DFT results

Formula; Space group; Case; Theory; Remark; Result; measured
half-Heusler LiCdAs; F-43m; (110) surface, 6.7 Å film; PBEsol+D3(BJ); doubtful: it includes the strain energy of another functional's geometry; surface energy 0.9 J/m2; -
PtTe2 (platinum ditelluride); -; P_Te in a sheet, P doping level: 12.5%; PBE; -; "computed max. energy gap near E_F 0.302 eV; computed energy gap between occupied and unoccupied states 0.000 eV"; -
ordered Cd0.75Zn0.25S; P3m1; neutral V_Cd (site 2 of 3), relative to the pure elements, supercell of 32 atoms; PBE; -; defect formation enthalpy ΔH_f 3.9 eV; -
ordered MgS0.6Se0.4 (11-20); R3m; film thickness 8.2 Å; PBE+D3(BJ); doubtful: it includes the strain energy of another functional's geometry; surface energy 0.7 J/m2; -
TaCrN2; P-6; -; PBEsol; -; computed bandgap energy 0.0 eV; -
CoRu (11-20); R-3m; film thickness 6.4 Å; LDA; -; computed bandgap energy 0.0 eV; -
Si5C3; P-43m; -; LDA; -; ΔH_mix from the Fd-3m end members C and Si 176.7 meV/atom; -
trigonal tellurium (0001); P3221; film thickness 9.9 Å; PBEsol; -; WF 4.6 eV; Te (hexagonal, P3121): work function 4.95 eV